| Crystal | Space group | Method | Volume [Å³/atom] |
|---|---|---|---|
| Zn2PH | No. 187 | DFT (PBEsol) | 15.8 |